Calculated properties

compound, space group, system, functional, remark, result, measured
GaMnGe, "P4/nmm, tetragonal", -0.5% biaxial strain in the (100) plane, DFT (PBE), -, lattice constant c 5.844 Å; crystal density 7.209 g cm⁻³; average nearest-neighbor distance 2.521 Å; minimum first-shell coordination distance d_min of Ge 2.511 Å; longest Ge bond length in the first coordination shell 2.791 Å; lattice strain perpendicular to the (100) planes 0.543 %, "unstrained GaMnGe (Cu2Sb type, P4/nmm): a = 3.963, c = 5.895 Å"
SnMgN₂, "P3m1, trigonal", on the lattice of MgGeN2, DFT (r2SCAN), without LO-TO splitting, highest phonon wavenumber at q = 0 (without LO–TO splitting) 783 cm-1, -
SnTi₂PbSe₆, "P4/mmm, tetragonal", -, MACE-MPA-0 (machine-learned potential), -, enthalpy of formation -0.57 eV per atom, -
Fe₂CaSe₄, "I4₁/amd, tetragonal", -, AM05, doubtful: it includes the strain energy of another functional's geometry, enthalpy of formation -0.45 eV per atom, -
Zn₂Pb₂Se₃Te, "Pm, monoclinic", on the lattice of Cd2Zn2Se3Te, hybrid DFT (HSE06), "doubtful: the step to a band edge, which was taken from another method's bands, may not hold here", theoretical smallest valence-to-conduction band gap at the same k-point 0.702 eV, -
ordered W₀.₇₅Mo₀.₂₅O₃, "Pmm2, orthorhombic", -, DFT (PBE), doubtful: it includes the strain energy of another functional's geometry, enthalpy of formation -2.07 eV per atom, -
Ti₂VHfO₈, "Cmm2, orthorhombic", -1% biaxial strain in the (100) plane, LAK, -, net spin moment 0.08 Bohr magnetons per atom, -
SnTiTe₄, "P3m1, trigonal", -, rVV10, -, enthalpy of formation -0.31 eV per atom, -
Ti2NbN3, I4/mmm, +0.75% biaxial strain in the (001) plane, DFT (r2SCAN), -, lattice strain perpendicular to the (001) planes -0.330 %, -
Ti₂HfBa₃O₉, "Amm2, orthorhombic", -, DFT (PBE), -, enthalpy of formation -3.21 eV per atom, -
CuNi, "Pmmn, orthorhombic", -, LAK, doubtful, electronic DOS in a window of about ±0.4 eV centered on the Fermi energy 0.853 states/eV per atom; DOS spin polarization near E_F -64.42 %, -
Ga2Al2SnO8, C2/m, "+3% uniaxial strain along [001], other dimensions held", DFT (PBE), -, average nearest-neighbor distance 1.907 Å; minimum first-shell coordination distance d_min of Sn 2.083 Å; longest Sn bond length in the first coordination shell 2.104 Å, -
SnGeSiS₆, "Cc, monoclinic", -, DFT-LDA, doubtful, harmonic mean of the directional hole effective masses 0.906 m₀, -
InCuF₄, "Cmmm, orthorhombic", -, DFT (PBE), doubtful, electronic DOS in a window of about ±0.2 eV centered on the Fermi energy 0.283 states/eV per atom; DOS spin polarization near E_F -71.21 %, -
MgCu2-type Al₂La, -, at 1.5 GPa, revPBE, -, electronic DOS in a window of about ±0.2 eV centered on the Fermi energy 0.607 states/eV per atom, -
SnGe₂Si₃N₈, "Pm, monoclinic", "+2.4% biaxial strain in the (001) plane, other dimensions held", DFT (PBEsol), -, E(ε) − E(0) 15.61 meV per atom; mean in-plane stress σ_∥ (positive = tensile) 8.700 GPa, -